DD-RSH-CAM predicts that Sr replacing In in Al<sub>3</sub>InP<sub>4</sub> (space group P-43m) (an ordered alloy) has a nearest-neighbour Sr–P distance, charge state -1 of 2.77 Å and a Sr displacement from the ideal lattice site, charge state -1 of 0.05 Å.